[r2SCAN] tetragonal ZrGaAl₂ (I4/mmm, tetragonal): ΔE_f = -0.52 eV atom⁻¹